DFT results

We ran PBEsol on rhombohedral Sn₅SeTe₄ (112̄0) (R3̄m) (8.8 Å film) and found that its mean distance to the nearest neighbour is 2.908 Å, its distance between the film's outermost nuclei is 6.857 Å and its shortest distance between two atoms is 2.764 Å.